DFT results

Task: estimate the LDA result for HfVN2 [P-6m2].
Answer: density of states within about 0.2 eV of the Fermi level 0.423 states/eV per atom and mean Fermi velocity 3.396 10⁵ m/s